Task: estimate the r²SCAN-D4//PBE0-D3(BJ) result for the gas-phase reaction cyclo[C(CH3)CH2CH2CH2CH2CH] → cyclo[C(CH3)CHCH2CH2CHCH] + H2 (remark: not checked against measurements).
Answer: ΔH_rxn at 298 K 115.4 kJ/mol

Q: What does r2SCAN meta-GGA give for a vacant nickel site (Va_Ni) in B2 AlNi (remark: not checked against measurements)?
A: The relaxation volume ΔV_rel is -3.0 Å3, the biaxial strain coefficient of the formation energy, (001) plane, tensile strain positive is 24 meV/% and the strain derivative of the defect formation energy under uniaxial tension along [100] is 7 meV/%.

Task: estimate the ωB97X-D3(BJ) result for the reactant complex (RC) for Si(OCH3)3(CH2CH2CH3) + SiH3NHSiH3 → Si(OCH3)2(N(SiH3)2)(CH2CH2CH3) + CH3OH in the gas phase (singlet; second reactant: a molecular model of an imide bridge; surface modeled: silicon nitride).
Answer: entropy relative to the separated reactants at 298 K and 1 bar -173.7 J/(mol K) and Hirshfeld group charge Q of the atoms originating from the first reactant 0.10 e

Q: What does transition-state theory on RPBE//r²SCAN+rVV10 give for the reaction PH3(g) → PH2* + H* (dissociative adsorption) at the two atoms of one dimer (bare Si and bare Si) on H-terminated Si(001)-(2×1) except at the reaction site (2.36 nm² simulation cell) (remark: r2SCAN+rVV10 missed its lab check on barriers)?
A: The common logarithm of the rate constant in s⁻¹ for the adsorbed reactant to cross the barrier at 800 °C is 10.2 and the common logarithm of the rate constant in s⁻¹ for the adsorbed reactant to cross the barrier at 1000 °C is 10.6.

Task: estimate the B3LYP-D4/C-PCM result for the second transition state in the aqueous cleavage of the Si-H bond of SiH(SiH3)2-H (a cluster model of silicon) by OH⁻ (no further explicit waters, etchant at 1 mol/L, associative path; at this point: Si-H breaks and H transfer).
Answer: distance between the central Si and the leaving H 2.488 Å and magnitude of the imaginary wavenumber 290 cm^-1

Task: estimate the HSE06//r²SCAN+rVV10 result for the removal of one surface atom as SnCl4(g) on rutile SnO2 with 3.1 substitutions per nm² (2 Cl for one O) on its originally clean (110) facet (in-plane supercell area: 1.29 nm2) (remark: not checked against measurements; an upper bound; sensitive to the slab's thickness).
Answer: removal energy at the easiest site found, with any ligands taken from the surface 3.36 eV

Task: estimate the B2GP-PLYP-D3(BJ)//ωB97X-D3(BJ) result for gaseous C2F5CN (name: pentafluoropropionitrile) (remark: not checked against measurements).
Answer: AEA to a markedly elongated anion structure 0.43 eV and VDE at the anion's greatly elongated equilibrium geometry 2.93 eV

Task: estimate the B3LYP-D4/C-PCM result for the aqueous-phase oxidation of GeH(SiH3)2-SiH3 (a model cluster for SiGe) with H2O2 at the Ge-Si bond (etchant conc. 1 M, single-step oxidation, 3 added explicit H₂O) (remark: this method missed its lab check; ωB97M-V's barriers for Ge and SiGe are far above those from measured etch rates).
Answer: ΔG(lower → upper point) at T = 25 °C using the barrier-determining pair from ωB97M-V 128.4 kJ/mol

Task: estimate the RPBE//rev-vdW-DF2 result for MoO2Br2* → MoOBr2* + O* on the Mo/N-terminated β-Mo2N(001) surface (remark: this method puts whole depositions too far uphill).
Answer: reaction energy with each species adsorbed separately 1.35 eV

Q: What does transition-state theory on r²SCAN+rVV10 give for the reaction C4H10N* + H2O → BuNH2 + OH* at a full inhibitor layer of butylamine (bound by BuNH2 + OH* → C4H10N* + H2O; 4.2 per nm²) on a-HfO2 (6.7 OH/nm²) (in-plane cell area 1.19 nm², pressure of the gas 10 Pa) (remark: this method missed its lab check on layers' densities and losses; a higher saddle may lie on the way; a lower path may exist; an unconfirmed saddle; one patch of a glass that a learned potential made; with estimated vibrations)?
A: The Arrhenius activation energy of the reaction from the adsorbed state at 250 °C is 1.08 eV, the log10 A (s⁻¹), reaction from the adsorbed state, 250 °C is 15.7, the log10[k(250 °C)/s⁻¹] for the adsorbed precursor state reacting is 5.3, the log10(k_rev/s⁻¹) at 250 °C is 6.4 and the log10 of the reaction probability at 250 °C is -3.8.

Q: What does DFT (PBEsol) give for Si at the Σ11 (332) symmetric tilt grain boundary about [1-10] in bcc Mo (one impurity atom per 0.93 nm²) (remark: the same calculation in r2SCAN missed its lab check)?
A: The segregation energy at the preferred site with respect to the substitutional position in bulk Mo (negative = exothermic) is -0.51 eV.

Task: estimate the r2SCAN meta-GGA result for substitutional Y on the Ti site in amorphous TiN (averaged over the different sites) (remark: not checked against measurements; a learned potential made the glass).
Answer: E_f of the substitutional defect relative to bulk Y and bulk Ti 0.46 eV

Task: estimate the r²SCAN + Landauer transport result for the B-doped (21-31) twin boundary in hcp Ru (interstitial, 3.21 solute atoms/nm²) (remark: this method missed its lab check on pure metals' clean boundaries; may not be converged).
Answer: Δγ_GB (specific resistance change from the clean GB) -0.025 fΩ m², areal resistance 0.743 fΩ m², average reflection probability R 52.9 % and Landauer conductance per unit cross-sectional area 0.7129 ×10¹⁵ S/m²

Task: estimate the ωB97M-V//ωB97X-D3(BJ) result for the gas-phase dissociation Ru(cod)(CO)⁻ → Ru(CO)⁻ + cod (cod: 1,5-cyclooctadiene) (remark: not checked against measurements).
Answer: 0 K dissociation energy 2.39 eV

Task: estimate the r²SCAN with semicore states result for a Ga atom (bonded to 4 O at 1.81 to 1.88 Å) (the highest in coupling of 4 such) in amorphous InGaZnO4 with a low mass density of 5.24 g cm⁻³ (defect-free, melt-quenched sample 3) (remark: such values missed their lab check; a learned potential made the glass; the sign means little, as η is near 1).
Answer: C_Q(⁷¹Ga) 15.6 MHz

Q: What does r²SCAN-D4//ωB97X-D3(BJ) give for the gas-phase dissociation Sb(OH) → Sb + OH (remark: not checked against measurements)?
A: The BDE at 0 K is 3.04 eV.

Task: estimate the r2SCAN meta-GGA result for a Ga vacancy with 2 added H near the amorphous SiO2/amorphous InGaZnO4 interface (depth in a-InGaZnO4 = 2.6 Å, relative to interface 1) (remark: one site in one model; a metastable level in HSE06; the glass itself may hold the carrier; includes a wider rearrangement of the stack; an unsure charge correction; the same calculation in HSE06 missed its lab check).
Answer: defect level (+4/+3) above E_V of a-InGaZnO4 0.45 eV

Q: What does HSE06-D3(BJ)//r²SCAN+rVV10 give for the etch reaction CuCl2(s) + N2H4(g) → CuCl2(N2H4)(g) of bulk CuCl2 crystal (C2/m) (remark: only r2SCAN+rVV10 has a lab check's verdict)?
A: The overall reaction energy per removed atom is 0.64 eV.

Q: What does harmonic transition-state theory on rev-vdW-DF2 give for the reaction CH3C(O)O* + O* → CH2C(O)O* + OH* on Cu(111) (remark: this method missed its lab check on barriers; no saddle was found on the path)?
A: The log10(k_f/s⁻¹) at 200 °C, per site at unit coverages is 2.2, the log10(k_f/s⁻¹) at 300 °C, per site at unit coverages is 4.2, the log10(k_f/s⁻¹) at 400 °C, per site at unit coverages is 5.6 and the 300 °C reverse rate constant per site at unit coverages, log10(k/s⁻¹) is 10.0.

Task: estimate the ωB97M-V//r²SCAN+rVV10 result for the reaction O-H* + RuCpEt(CO)2 → O-Ru(C5H5)(CO)2* + C2H6 (RuCpEt(CO)2 = dicarbonyl(cyclopentadienyl)(ethyl)ruthenium) at a full inhibitor layer of (dimethylamino)trimethylsilane (bound by SiMe3(NMe2) + H* → SiC3H9* + C2H7N; 0.7 per nm²) on methylated amorphous SiO2 with 2.8 Si-CH3/nm² and 1.4 OH/nm² (model of SiOCH) (1.45 nm² periodic slab model) (remark: not checked against measurements; a higher saddle may lie on the way; an unconfirmed saddle; one patch of a glass that a learned potential made; the slab may have a lower form).
Answer: E_TS − E(separated reactants) 2.12 eV, activation barrier from the adsorbed state 2.81 eV and E_TS(inhibited) − E_TS(uninhibited), each at its best site 1.38 eV

Task: estimate the r²SCAN+rVV10 result for Pt interstitial impurity inside a free-standing trigonal-prismatic (2H) MoS2 monolayer (remark: the same atoms are lower as another defect; not checked against measurements).
Answer: formation energy for charge state q = 0, with μ_Pt from face-centered cubic Pt 7.24 eV

Q: What does ωB97M-V//r²SCAN+rVV10 give for the reaction HfCl4 → HfCl3* + Cl* on a-Al2O3 surface covered with fluorine at 7.2 atoms/nm² (1.11 nm² periodic slab model) (remark: r2SCAN+rVV10 missed its lab check on barriers; an unconfirmed saddle; one patch of a glass that a learned potential made; the slab has a lower form)?
A: The E_TS − E(separated reactants) is -1.51 eV.

Task: estimate the PBEsol ΔSCF on r²SCAN+rVV10 geometries result for an S atom (in SH; bonded to H, and to Si and Co of the surface) of reacted H2S (split into SH (on Co and Si) and H (on Co)) on adsorbate-free CoSi2(111) cut to expose an intact Si-Co-Si sandwich layer (coverage 0.91 × 10¹⁴ cm⁻²) (remark: not checked against measurements; other products may be lower).
Answer: shift in S 2p3/2 core ionisation energy (binding energy plus adsorbate-free surface work function) relative to sulfur attached to 2 H in H2S gas -2.37 eV

Q: What does r²SCAN ΔSCF on r²SCAN+rVV10 geometries give for a Mo atom (in ClMoO2; bonded to 2 O and Cl, and to Ge of the surface) of the adsorbed product of the step Ge-H* + MoO2Cl2 → Ge-MoO2Cl* + HCl on germanium (100) surface in the 2×1 reconstruction with one hydrogen atom bonded to each dimer atom (coverage 0.78 × 10¹⁴ cm⁻²) (remark: its lab check passed, but had no case like this; its calibration, in a metal, may not carry over; the product may have lower forms; less sure, as electrons probably drifted into a level that the hole pulls down; less sure for a transition metal in a compound)?
A: The E_B(Mo 3d5/2) (adsorbate-free surface E_vac = 0, calibrated to one experimental line) is 235.17 eV.

Task: estimate the r2SCAN meta-GGA result for a free-standing [110] NW (diameter 0.98 nm) of intermetallic RhAl (#221) (modeled as a periodic Al12Rh12 cell of 24 atoms).
Answer: N_broken/N_bulk for bonds no longer than 3.09 Å in the ideal cut 27 % and share of atoms with fewer nearest neighbours than in the bulk (ideal cut) 75 %

Q: What does ωB97M-V/SMD//B3LYP-D4 give for the aqueous cleavage of the Si-O bond of Si(CH2SiH3)(OH)2-OSiH3 (a cluster model of a low-k film or a silane's monolayer) by acid hydrolysis with H3O⁺ (3 additional explicit H₂O, etchant at 1 mol L⁻¹, associative reaction path) (remark: this method missed its lab check; probably too high, as the hydronium must stay beside the bond)?
A: The reactant complex (RC) electronic energy relative to infinitely separated reactants is -36.9 kJ/mol, the TS1 electronic energy relative to infinitely separated reactants (Si-O bond forming, H transferring) is 33.4 kJ/mol, the E_el(adduct intermediate) − E_el(separated reactants) is 14.4 kJ/mol, the E_elec(TS2, Si–O breaking and H transfer) − E_elec(separated reactants) is 23.3 kJ/mol and the ΔE_elec of the product complex vs. separated reactants is -20.4 kJ/mol.

Q: What does rev-vdW-DF2//r²SCAN+rVV10 give for the reaction S (adatom) + Si (top layer) → S (top layer) + Si (adatom) (an adatom's exchange into the top layer) on bare silicon (001) wafer surface, 2×1 reconstructed (2.36 nm² simulation cell) (remark: not checked against measurements; a bare dimer is flat rather than buckled in some state)?
A: The reaction energy (ΔE_rxn) is 0.90 eV and the reaction energy to the product, at the best site found is 0.54 eV.

Q: What does RPBE//r²SCAN+rVV10 give for the ligand transfer F* + GaCl3 → Cl* + GaFCl2, which hands Cl to a top Zn atom (originally bonded to 4 F and 1 O) on fluorinated wurtzite ZnO(10-10) with 11.9 F/nm² (in-plane supercell area: 1.34 nm2) (remark: r2SCAN+rVV10 missed its lab check on barriers; a higher saddle may lie on the way; a lower path may exist; a surface atom is also pulled from its site; other bonds change too; the barrier may be largely the molecule's release from another site; the product has a lower form; the surface is metastable, as it has a lower form)?
A: The overall barrier height with desorption, max(E_j − E_i) for state j after state i is 1.46 eV.

Q: What does binary-encounter-Bethe (BEB) theory on Hartree-Fock orbitals with an ωB97M-V threshold give for gaseous Sn(tBu) (name: (tert-butyl)tin) (remark: not checked against measurements)?
A: The total electron-impact ionization cross section at 50 eV is 15.4 Å², the total electron-impact ionization cross section at 70 eV is 15.7 Å², the total electron-impact ionization cross section at 100 eV is 14.7 Å², the total electron-impact ionization cross section at 200 eV is 11.2 Å², the total electron-impact ionization cross section at 500 eV is 6.34 Å² and the total electron-impact ionization cross section at 1000 eV is 3.79 Å².

Task: estimate the LAK on r²SCAN geometries result for an In atom (with a share of the trapped electrons; neighbours O at 2.23, 2.43, 2.44 and 2.44 Å; nearest metal Ga at 3.04 Å; 2.01 Å from the defect) at an O vacancy holding one H (charge -1; as H on metal; the missing O was bonded to 1 In and 2 Ga; nearest metals Ga at 1.9 Å, In at 2.0 Å, Ga at 2.4 Å, Ga at 3.4 Å and Ga at 3.6 Å) in amorphous In-Ga mixed oxide with a molar In-to-Ga ratio of 1:5 (remark: such values missed their lab check, which had only other elements; a learned potential made the glass; metals trap two of the electrons, and in HSE06 such forms are almost never as stable as charge +1).
Answer: quadrupole coupling constant C_Q of ¹¹⁵In -312 MHz and quadrupolar asymmetry parameter η_Q 0.45

Q: What does HSE06 (relaxed in HSE06) give for interstitial O in amorphous In-Ga-Zn oxide (In:Ga:Zn = 1:2:1) (at a site where it rests at charge 0 as a peroxide ion, with O bonded to Ga at 1.97 Å, Zn at 2.06 Å, and O bonded to In at 2.15 Å, In at 2.16 Å) (remark: a learned potential made the glass; not checked against measurements, and a related check on crystals missed; the RPA puts such levels lower in energy; one site in one model)?
A: The trap depth E_c − E_t (0/2-) is 0.85 eV.

Q: What does r²SCAN+rVV10 give for rock salt GaN with Mg on 12.5% of the cation sites and Ti on 12.5% of the cation sites (stress-free, one quasi-random Ga36Mg6Ti6N48 cell)?
A: The mean net Bader charge of Ga is 1.75 e, the mean net Bader charge of Ti is 2.10 e, the mean net Bader charge of Mg is 1.72 e and the mean net Bader charge of N is -1.79 e.